{"compound": "RuCo2Ni3Al6", "space_group": "Pmm2", "method": "TM", "density of states within about 0.4 eV of the Fermi level [states/eV per atom]": 0.381, "spin polarisation near the Fermi level [%]": 10.24, "largest spin moment on one atom [μB]": 0.727}